With HISS, we obtain for orthorhombic Pd6TiZr2Mg3 (space group Immm) (remark: doubtful: it includes the strain energy of another functional's geometry) an enthalpy of mixing ΔH_mix from the Fm-3m end members MgZrPd2 and MgTiPd2 of 2.164 meV atom⁻¹.